When V_O near the amorphous-Al2O3/SnO(001) interface (3-coordinated site (all Al) in amorphous Al2O3, 6.1 Å away from interface 2) is calculated with r²SCAN+rVV10 (remark: one site in one model; shallow levels aren't counted; a lower structure may be missing), the stable charge across the gap of SnO is 2 e.